[RPBE on r2SCAN geometries] molybdenum disilicide [I4/mmm], Si_Mo at the (110) stacking fault, fault vector 1/4[1-11] (remark: not checked against measurements; a lower structure may be missing): segregation energy (on the site nearest the fault plane, negative if bound) = -0.448 eV
[HSE06 on r2SCAN geometries (VASP)] AlN [F-43m], Ti on Al's site at the intrinsic stacking fault on (111), charge +1 (remark: not checked against measurements; uncertain by about 0.02 eV from the potential step across the fault): segregation energy (on the site nearest the fault plane, negative if bound, from the side of the polar fault on which the guest's energy is lower) = 0.231 eV, segregation energy (on the lowest site near the fault, negative if bound, from the side of the polar fault on which the guest's energy is lower) = 0.018 eV
[PBEsol on r2SCAN geometries] tantalum metal [Im-3m], Cu substituting for Ta at the (112) coherent twin boundary, after shear displacement parallel to the boundary plane, starting from the ideal structure (remark: not checked against measurements; the reference site may not be converged): segregation energy (on the site nearest the fault plane, negative if bound) = -0.077 eV, segregation energy (on the lowest site near the fault, negative if bound) = -0.067 eV
[DFT (r2SCAN)] Os [P63/mmc], V on Os's site at the I2 stacking fault on (0001) (remark: not checked against measurements): segregation energy (on the site nearest the fault plane, negative if bound) = -0.046 eV